1. Nb self-diffusion along the Σ5 (210)[001] symmetric tilt grain boundary in bcc Nb: RPBE (remark: the same calculation in r2SCAN missed its lab check) formation energy of a Nb vacancy, E_f^vac 1.00 eV, energy of formation of a Nb self-interstitial 0.64 eV